At the r²SCAN level, Ta2VN3 [Ima2, orthorhombic] shows a mean atomic volume of 11 Å³ per atom.
At the r²SCAN level, ordered Al0.75In0.25As [P-43m, cubic] shows a static relative permittivity of 11.
At the GGA-PBEsol level, Hg4SSe2Te [R3m, rhombohedral] (remark: without LO-TO splitting) shows a maximum zone-center phonon frequency (no LO-TO splitting) of 240 cm-1.
According to G0W0+BSE, ordered Sn0.25Si0.75O2 [Cmmm, orthorhombic] (cell parameters taken from GeSi3O8) has a real part of the complex refractive index at 589 nm with excitonic effects of 1.762.
According to r2SCAN+rVV10+SOC, CaPdZn6 [P4/mmm, tetragonal] has a formation energy of -0.2 eV atom⁻¹.
At the PET-OMat-S (machine-learned potential) level, ordered W0.25Mo0.75 [C2/m, monoclinic] shows a mean atomic volume of 16 Å³ per atom.
At the rev-vdW-DF2 level, Ni2CuAl [I4/mmm] shows a computed VBM–CBM gap of 0.0 eV.
At the r2SCAN+D3(BJ)-ATM level, Cs2RbBi3Te2SSe3 [P1, triclinic] shows an ε_∞ (isotropic average) of 8.469 and a polarization-averaged long-wavelength refractive index of 2.910.